Computed values

* (11-20)-oriented SrZn2AsSb surface in P3m1, t_film = 6.5 Å: MACE-MPA-0 (machine-learned potential) surface energy 0.51 J/m2